Simulation summary

Q: What does HSE06 at r2SCAN's lattice give for a S atom occupying an As lattice site paired with a Si atom occupying an As lattice site (S_As–Si_As) in ZB gallium arsenide (q = 0, point group Cs)?
A: The average Si–Ga bond length (4 bonds of the defect Si, 64-site supercell, single k-point) is 2.375 angstrom and the average S–Ga bond length (4 bonds of the defect S, 64-site supercell, single k-point) is 2.489 angstrom.

Q: What does HSE06 at r2SCAN's lattice give for a Si atom occupying a N lattice site (Si_N) in alpha-gallium nitride (charge state -1, C_3v symmetry)?
A: The interatomic distance d_Si–Ga from the defect Si, averaged over 4 adjacent Ga atoms is 2.197 angstrom.